First-principles data

* beta-zirconium nitride chloride, at 6 GPa: PBE+D3(BJ) change in volume -8.262 %